{"formula": "OsSeS", "sg": "P213", "xc": "DFT-HSE06", "calculated E_g [eV]": 0.62}
{"formula": "Hf2Os4AlSb", "sg": "P4/mmm, No. 123", "xc": "DFT-HSE06", "calculated E_g [eV]": 0.96}
{"formula": "LiNbO3-type zinc tin trioxide", "sg": "R3c, No. 161", "xc": "r2SCANh", "calculated E_g [eV]": 3.00, "observed": "band gap = 3.4 eV"}
{"formula": "Ca14YRuO4(O2)14", "sg": "I-4m2, No. 119", "xc": "DFT-HSE06", "calculated E_g [eV]": 1.49}